Simulation summary

GGA-PBEsol run on MnFePd3Ni3 [P4mm, #99], (001) biaxial strain, ε = -0.5% finished: lattice strain perpendicular to the (001) planes = 0.613 %
GGA-PBEsol run on Sr2HfTiO6 [I4/m, #87], (001) biaxial strain, ε = -1.5% finished: lattice strain perpendicular to the (001) planes = 0.962 %
GGA-PBEsol run on MgCdGe2P4 [I-4, #82], (001) biaxial strain, ε = -1.2% finished: lattice strain perpendicular to the (001) planes = 1.513 %
GGA-PBEsol run on Mg2SSe [P-4m2], -1% biaxial strain in the (001) plane finished: lattice strain perpendicular to the (001) planes = 1.428 %
GGA-PBE run on Nb2SiC [P4/mmm, #123], (001) biaxial strain, ε = -1% finished: lattice strain perpendicular to the (001) planes = 0.361 %
r2SCAN meta-GGA run on Hf3ZrC2N2 [I4/mmm, #139], (001) biaxial strain, ε = -0.75% finished: lattice strain perpendicular to the (001) planes = 0.309 %
GGA-PBE run on Sc2Ru3Ni3C2 [P-4m2, #115], (001) biaxial strain, ε = +1% finished: lattice strain perpendicular to the (001) planes = -0.772 %
r2SCAN meta-GGA run on BaSrHf2O6 [P4/mmm], -3% biaxial strain in the (001) plane finished: lattice strain perpendicular to the (001) planes = 1.554 %
GGA-PBE run on La2MnCoSi2 [P-4m2, #115], (001) biaxial strain, ε = +1% finished: lattice strain perpendicular to the (001) planes = -1.720 %
GGA-PBE run on DyPtBi [F-43m], -1% biaxial strain in the (001) plane (remark: doubtful: the cells may be in different spin or electronic states, so their differences needn't come from the stated change) finished: lattice strain perpendicular to the (001) planes = 1.210 %
GGA-PBEsol run on W2TiGeSi5 [I4mm], +3% biaxial strain in the (001) plane finished: lattice strain perpendicular to the (001) planes = -1.213 %
GGA-PBEsol run on TiVFe2 [P4/mmm, #123], (001) biaxial strain, ε = +1% finished: lattice strain perpendicular to the (001) planes = -1.003 %
GGA-PBEsol run on CdMnPI [Cm, #8], (001) biaxial strain, ε = +1% finished: lattice strain perpendicular to the (001) planes = -0.576 %
GGA-PBE run on Pb2ZrHfO6 [P4mm, #99], (001) biaxial strain, ε = -0.5% finished: lattice strain perpendicular to the (001) planes = 0.584 %
GGA-PBE run on BaMnSb2 [I4/mmm, #139], (001) biaxial strain, ε = -1% finished: lattice strain perpendicular to the (001) planes = 0.843 %
GGA-PBEsol run on Hf2TiCN2 [I4mm], +1% biaxial strain in the (001) plane finished: lattice strain perpendicular to the (001) planes = -0.390 %
GGA-PBEsol run on Cs2Pb2Cl3Br3 [P-4m2, #115], (001) biaxial strain, ε = -1% finished: lattice strain perpendicular to the (001) planes = 0.320 %
GGA-PBEsol run on In2PAs [P-4m2, #115], (001) biaxial strain, ε = +2.4% finished: lattice strain perpendicular to the (001) planes = -2.680 %
rev-vdW-DF2 run on BiFeO3 [P4mm], -1.6% biaxial strain in the (001) plane finished: lattice strain perpendicular to the (001) planes = 1.967 %
GGA-PBEsol run on TlGaBi2 [P4/mmm, #123], (001) biaxial strain, ε = +1% finished: lattice strain perpendicular to the (001) planes = -1.373 %
GGA-PBE run on NbW2 [I4/mmm, #139], (001) biaxial strain, ε = +1.6% finished: lattice strain perpendicular to the (001) planes = -1.274 %
GGA-PBEsol run on zircon (ZrSiO4), (001) biaxial strain, ε = +0.75% finished: lattice strain perpendicular to the (001) planes = -0.466 %
GGA-PBE run on Mo5Ge3 [I4/mcm], +0.8% biaxial strain in the (001) plane finished: lattice strain perpendicular to the (001) planes = -0.619 %
GGA-PBE run on GeSi7 [I-42m], -1.5% biaxial strain in the (001) plane finished: lattice strain perpendicular to the (001) planes = 1.107 %
r²SCAN+D3(BJ) run on tetragonal SnO, (001) biaxial strain, ε = -1% finished: lattice strain perpendicular to the (001) planes = 0.642 %
GGA-PBE run on BaSrTi2O6 [P4mm, #99], (001) biaxial strain, ε = -1.6% finished: lattice strain perpendicular to the (001) planes = 3.206 %
GGA-PBE run on Cs6CdZnBr10 [I-42m, #121], (001) biaxial strain, ε = +1% finished: lattice strain perpendicular to the (001) planes = -1.019 %
GGA-PBEsol run on In2GaP3 [I-4m2, #119], (001) biaxial strain, ε = -3% finished: lattice strain perpendicular to the (001) planes = 3.037 %
GGA-PBE run on Ni2AuSn [P4/mmm], +2.4% biaxial strain in the (001) plane finished: lattice strain perpendicular to the (001) planes = -3.840 %
GGA-PBE run on LiBeP [P4/nmm, #129], (001) biaxial strain, ε = +1.5% finished: lattice strain perpendicular to the (001) planes = -0.638 %
GGA-PBEsol run on MnFeNi6 [P4/mmm, #123], (001) biaxial strain, ε = -2% finished: lattice strain perpendicular to the (001) planes = 2.163 %
GGA-PBEsol run on Co2Ni3Si10 [I4/mmm, #139], (001) biaxial strain, ε = -0.75% finished: lattice strain perpendicular to the (001) planes = 0.850 %